Calculated properties

Nb2 Pt1 S4 Se2 (#12) by r²SCAN+rVV10 => field gradient Vzz (Nb) 4.67 ×10²¹ V/m², field gradient's asymmetry (Nb) 0.65, quadrupole coupling size (Nb) 36.1 MHz, highest NQR line (Nb) 5.81 MHz, field gradient Vzz (Se) -13.7 ×10²¹ V/m², field gradient's asymmetry (Se) 0.93
Ge1 K2 O6 Po1 (#146) by r²SCAN shifted to the HSE06 gap => refractive index at long wavelengths 1.91, electronic permittivity 3.63, refractive index at 589 nm 1.99, birefringence at long wavelengths 0.131, birefringence at 589 nm 0.175, Abbe number 13
Sc6 Se5 Si1 (#12) by r²SCAN => states at the Fermi level 0.50 per eV per atom
Ca3NiTiO6 (R-3c) by r²SCAN+U => energy of formation -2.92 eV per atom